First-principles data

HSE06 gives titanium replacing silicon adjacent to carbon replacing silicon in β-silicon nitride (charge +1, spin 1/2, about C1 symmetry, nucleus: N with 3 Si at 1.73 Å, 2.8 Å from the atom with the most spin) a nitrogen-14 hyperfine interaction tensor eigenvalue closest to zero of 0.31 MHz, a nitrogen-14 hyperfine interaction tensor eigenvalue with the middle absolute value of 0.33 MHz, a largest-magnitude principal component of the nitrogen-14 hyperfine interaction of 3.87 MHz and a core-polarization contribution to the ¹⁴N isotropic hyperfine coupling constant of -0.96 MHz. r2SCAN+rVV10//rev-vdW-DF2 gives CH3 adsorbed on Rh(111) precovered with 2.5 Me-amd per nm² (1.57 nm² cell, Me-amd: N,N'-dimethylacetamidinate) (remark: the same calculation in rev-vdW-DF2 missed its lab check on clean surfaces; the slab's lower magnetic state isn't used) an energy of adsorption (negative = exothermic) of -2.07 eV. HSE06 on r2SCAN geometries predicts that an O atom (bonded to 2 In and 2 Zn; 3.85 Å from the defect) at an O vacancy with one H 3.8 Å away (charge -1; as H on metal; the missing O was bonded to 3 In and 1 Zn; the metals nearest to the vacant site are Zn at 1.8 Å, In at 1.8 Å, In at 2.2 Å, Zn at 2.9 Å and In at 3.2 Å) in In-Zn-O in the amorphous phase (In:Zn at. ratio 2:1) (remark: such values missed their lab check; a learned potential made the glass; it may ionize in a larger cell; metals trap two of the electrons, and in HSE06 such forms are almost never as stable as charge +1) has a nuclear quadrupole coupling constant C_Q of ¹⁷O of 2.33 MHz. LAK with a full core hole on r2SCAN geometries predicts that an O atom (neighbours Ga at 1.87 Å (which has 4 O), Zn at 1.91 Å (3 O), In at 2.18 Å (5 O), In at 2.48 Å (6 O); 2.47 Å from the defect) at an O vacancy (charge +2; the missing O was bonded to 2 In, 1 Ga and 1 Zn; nearest metals In at 2.3 Å, In at 2.3 Å, Ga at 2.3 Å, Zn at 2.4 Å and Ga at 3.6 Å) in amorphous In-Ga-Zn oxide (In:Ga:Zn = 3:2:1) (remark: such values missed their lab check; a learned potential made the glass; includes a lasting rearrangement of the glass) has an O K-edge absorption onset shift relative to the same atom without the defect of 0.06 eV and an O K-edge XAS spectral centroid relative to that of the same atom in the absence of the defect of 0.00 eV. HSE06 gives a Ga atom (bonded to 1 H at 1.83 Å and 4 N at 1.97 to 2.03 Å; bonded to the added H; 1.6 Å into the GaN from the interface at the N face (000-1) of GaN) at interstitial H (charge -1; 2.3 Å into the GaN from the interface at the N face (000-1) of GaN) in a stack of Al0.25Ga0.75N grown pseudomorphically on GaN(0001) (remark: one small model of the interface; the alloy is an ordered stand-in) a q_IAO(Ga) in the ground state of 0.83 e. PBE0-D3(BJ) on r2SCAN+rVV10 geometries gives the reaction Al-O + H2 → Al-H + H-O of one molecule with one Al-O bond in Al3O3N (amorphous) (lowest found in a search over such bonds) (remark: the same calculation in r2SCAN+rVV10 missed its lab check on reaction energies; a learned potential made the glass; the search is unsure in glasses with a metal; the attacked bond doesn't fully break) a reaction energy ΔE referenced to the isolated molecule and the bare glass, negative if favorable of 0.08 eV. HSE06-D3(BJ)//r2SCAN+rVV10 gives the reaction N-H* + AlH3(NEtMe2) → N-AlH2(NEtMe2)* + H2 (first ligand exchange) on NH2/H-terminated AlN(10-10) (one NH2 per surface Al, one H per surface N) (0.93 nm² cell) an E_LUMO − E_vac of the slab after reaction, with any gaseous byproduct removed of -0.70 eV. rev-vdW-DF2 predicts that CHN(CH)CH2CH2N(ads) → CHN(CH)CH2CHN(ads) + H(ads) on CoSi2(110) with mixed Co/Si termination (remark: not checked against measurements) has a reaction energy at infinite separation of the adsorbed species of 0.90 eV. B2GP-PLYP-D3(BJ)//ωB97X-D3(BJ) predicts that gaseous MnEt(CO)5 (name: pentacarbonyl(ethyl)manganese) (remark: not checked against measurements; the double hybrid and the other functionals disagree) has a vertical IP of 9.36 eV. HSE06 gives a Si vacancy near the interface of Al2O3 on Si(001) (4.6 Å into the Si from interface 2, the lower (001) face of Si against Al2O3, at a site bonded to 4 Si, Fermi level at the VBM of Si, against Si) (remark: one site in one model; a nearby site is lower; a lower state of another sort isn't counted; not converged with the cell's size; not checked against measurements) a defect formation energy E_f for q = -2 of 5.33 eV. rev-vdW-DF2//r2SCAN+rVV10 gives the reaction Si* + 4 Htfac(g) → Si vacancy holding 4 H + Si(tfac)4(g) (tfac = trifluoroacetylacetonate) at a top Si atom (originally bonded to 4 O) on amorphous SiO2 with 1.4 free OH per nm² (1.45 nm² cell) (remark: r2SCAN+rVV10 missed its lab check on which materials etch; a state may be metastable; another Si also takes a fifth neighbour, which the equation doesn't show; one patch of a glass that a learned potential made; the site is in a strained three-membered ring; the surface is metastable, as it has a lower form) a net reaction energy per atom removed of -1.09 eV. r2SCAN on r2SCAN+rVV10 geometries predicts that an M-phase (P21/c) ZrO2 (111) film with 6 layers of metal ions and vacuum on both sides (bare, doped with 1 Sr for Zr and 1 O vacancy per 49 Å² cell, dopants in the second cation layer) (remark: the same calculation in r2SCAN+rVV10 missed its lab check; includes a lasting rearrangement of the host) has a segregation energy relative to the film midplane, with E_seg < 0 meaning segregation is favourable of -1.146 eV per Sr.